We ran rVV10 on Pt4SSe3Te4 in Cm, #8 (remark: doubtful) and found that its conventional-cell β is 91.02 degrees.

When Ga3InP2Sb2 in P3m1, #156 is calculated with HSE06 hybrid DFT, the V/N is 25.9 A^3/atom.

When Ag2Au3In in P-6m2, #187 (sheared by +2.25% between the [11-20] and [0001] axes) is calculated with r2SCAN meta-GGA, the avg. NN distance rNN is 2.874 Å, the shortest center-to-vertex distance in the In coordination polyhedron is 2.947 Å and the longest In–neighbour distance in the first coordination sphere is 3.015 Å.

When ITeTl3 in C2/m, #12 is calculated with r2SCAN+rVV10, the average electron effective mass is 0.33 m₀.

We ran mBEEF on CsAgPdO2 in C2/m and found that its calculated minimum direct band gap is 0.437 eV.

When Ta2WB4 in Immm is calculated with SevenNet-l3i5 (machine-learned potential) (remark: without LO-TO splitting), the maximum zone-center phonon frequency (no LO-TO splitting) is 664 cm⁻¹.

When N2SSbZr4 in P-6m2, #187 is calculated with HSE06 hybrid DFT, the formation energy from the elements is -1.50 eV per atom.

When Hg3SSe2 in P3m1, #156 (under 8 GPa) is calculated with DFT (PBEsol) (remark: without LO-TO splitting), the maximum zone-center phonon frequency (no LO-TO splitting) is 312 cm⁻¹.

We ran MACE-MPA-0 (machine-learned potential) on CGaOSc in R-3m, #166 (in the unit cell of ScAlCO) and found that its lowest zone-centre optic mode frequency (negative when imaginary) is 92.86 cm⁻¹.

When 1T-CrSe2 is calculated with DFT-LDA, the V/N is 18.3 A^3/atom.

We ran evGW@r2SCAN on CdLi2O4Pb in I-42m, #121 and found that its calculated bandgap is 2.54 eV.

When CuInS2 in P3m1, #156 is calculated with r2SCAN meta-GGA, the calculated bandgap is 0.55 eV. In experiments on CuInS2 (I-42d), the band gap is 1.55 eV (bulk).